We ran r2SCAN+rVV10 on BaB₆ (Pm3̄m) and found that its lattice constant a is 4.260 Å. Measurements on BaB6 (Pm-3m) find a = 4.28 Å (CaB6 type, X-ray diffraction).

When half-Heusler MnNiSb is calculated with r2SCAN+rVV10, the longitudinal speed of sound is 5.00 km/s, the transverse speed of sound is 2.73 km/s and the Debye temperature is 354 K. Measurements on it find a Debye temperature of 312 K (bulk value, inelastic neutron scattering).